Calculated properties

Within r2SCAN on HSE06 geometries, the Li_Zn-Si_Ga associate in InGaZnO4 (space group P2/m, monoclinic) (Ga and Zn ordered in rows, charge +1, spin 1/2, about C1 symmetry) is found to have a sum of Ga atomic spin populations of -0.02 electrons, a sum of In atomic spin populations of 0.00 electrons, a sum of Li atomic spin populations of -0.01 electrons, a sum of O atomic spin populations of 1.01 electrons, a sum of Si atomic spin populations of 0.00 electrons and a sum of Zn atomic spin populations of 0.01 electrons. Within HSE06 hybrid DFT, N on O's site next to N on O's site in beta-Ga2O3 (space group C2/m) (charge -1, spin 1/2, on the O site with 3 Ga at a mean 1.87 Å and the O site with 3 Ga at a mean 1.87 Å, about C2h symmetry) (remark: this charge is never the stable one) is found to have a sum of Ga atomic spin populations of -0.01 electrons, a sum of N atomic spin populations of 0.97 electrons and a sum of O atomic spin populations of 0.04 electrons. A N_Ga center in wurtzite GaN (charge +3, spin 1/2, about Cs symmetry) was studied in HSE06 hybrid DFT, where its sum of Ga atomic spin populations equals -0.01 electrons and its sum of N atomic spin populations equals 1.01 electrons.